{"compound": "B1 magnesium oxide", "system": "N_O-Na_Mg pair, charge +1, spin 1/2, about Cs symmetry, nucleus: Mg with 5 O at 1.92 to 2.17 Å and 1 N at 1.96 Å, 1.96 Å from the atom with the most spin", "method": "HSE06", "remark": "this charge is never the stable one; the isotropic part lacks core polarization", "²⁵Mg isotropic hyperfine coupling constant [MHz]": 2.49, "²⁵Mg axial hyperfine parameter b (A∥ = a + 2b) [MHz]": -0.29}